Simulation summary

Task: estimate the PBEsol result for Sc2InN3 in P-3m1 (-2% uniaxial strain along [0001]).
Answer: m_e* 0.51 m_0

Q: What does r2SCAN give for Na5LiS6 in Amm2 (biaxially strained by -0.75% in the (001) plane)?
A: The m_e* is 0.37 m_0.

Task: estimate the PBE result for TiGe3O8 in C2/m ((010) biaxial strain, ε_∥ = +2%, ε_⊥ = 0).
Answer: m_e* 1.18 m_0

Task: estimate the r2SCAN result for cubic Cs3Sb (-3% uniaxial deformation along [110]).
Answer: m_e* 0.25 m_0

Task: estimate the LDA result for cubic perovskite YAlO3.
Answer: m_e* 0.44 m_0

Task: estimate the r2SCAN result for Be3ZnO4 in Amm2 (+1.5% uniaxial deformation along [010]).
Answer: m_e* 0.47 m_0

Q: What does GFN1-xTB (tight binding) give for WMoS4 in P-6m2 (+2.4% biaxial strain in the (0001) plane, other dimensions held) (remark: doubtful: it relaxed to a cell whose proportions differ from the given one's by over 8%)?
A: The m_e* is 0.79 m_0.

Task: estimate the PBE result for SbFeO3 in R3c.
Answer: m_e* 5.39 m_0

Q: What does LDA give for ordered In0.25Al0.75N in P3m1?
A: The m_e* is 0.27 m_0.

Q: What does PW91 give for Li4TeO5 in P-1 ((010) biaxial strain, ε_∥ = -4.5%, ε_⊥ = 0)?
A: The m_e* is 0.76 m_0.

Q: What does PBE give for Cu3NbSe3S in R3m ((11-20) biaxial strain, ε_∥ = +2%, ε_⊥ = 0) (remark: doubtful)?
A: The m_e* is 1.14 m_0.

Q: What does WC give for Pb2GeS2Se in P3m1?
A: The m_e* is 0.21 m_0.

Task: estimate the PBE result for SnSi2O6 in C222 (using the GeSi2O6 cell parameters).
Answer: m_e* 0.69 m_0

Task: estimate the PBE result for Mg3CdZn4O8 in Pm.
Answer: m_e* 0.22 m_0

Task: estimate the PBE+D3 result for ordered Mg0.5Zn0.5O in P3m1 (+0.75% uniaxial deformation along [0001]).
Answer: m_e* 0.27 m_0

Q: What does r²SCAN+D4 give for matlockite-type BaFCl in P4/nmm?
A: The m_e* is 0.55 m_0.

Task: estimate the LDA result for Na2SnBr3I3 in Fmm2 (remark: doubtful: it relaxed to a cell whose proportions differ from the given one's by over 8%).
Answer: m_e* 0.27 m_0

Q: What does PBE give for ZnZrO3 in R3c?
A: The m_e* is 0.48 m_0.

Q: What does PBE give for Na3LiZn2S4 in Imm2 (+1.6% uniaxial strain along [100])?
A: The m_e* is 0.23 m_0.

Task: estimate the PBE+U result for Li2ZrWO6 in P4/m (remark: doubtful).
Answer: m_e* 0.66 m_0

Q: What does PBEsol give for SnAl2SiO6 in R3?
A: The m_e* is 0.69 m_0.

Task: estimate the PBE+D3(BJ) result for ordered Ga0.5Al0.5P in P3m1 (ε = +1% along [0001], all other strain components zero).
Answer: m_e* 0.29 m_0

Task: estimate the GLLB-SC result for elpasolite Cs2LiYCl6 in Fm-3m (-1% uniaxial deformation along [110]).
Answer: m_e* 1.28 m_0

Q: What does PBE give for In5GaP6 in Pm?
A: The m_e* is 0.04 m_0.

Task: estimate the r2SCAN result for Ba2LaTaO6 in R-3 (+4.5% biaxial strain in the (0001) plane, other dimensions held).
Answer: m_e* 0.74 m_0

Q: What does vdW-DF-cx give for ordered Sc0.8In0.2N in R-3m?
A: The m_e* is 0.37 m_0.

Task: estimate the AM05 result for LaScAl2O6 in I-42m.
Answer: m_e* 1.32 m_0

Q: What does PBEsol give for a 2D sheet of ordered Hf0.5Zr0.5S2 (remark: doubtful)?
A: The m_e* is 0.38 m_0.

Q: What does r2SCAN give for ScYSi2O7 in C2?
A: The m_e* is 1.92 m_0.

Q: What does PBEsol give for Sr3CdF8 in Pm-3m?
A: The m_e* is 0.58 m_0.

Task: estimate the PBEsol+D3(BJ) result for rock salt SrS in Fm-3m (+3% uniaxial deformation along [001]) (remark: doubtful).
Answer: m_e* 0.40 m_0

Q: What does PBEsol give for In2GaAlO6 in R3?
A: The m_e* is 0.22 m_0.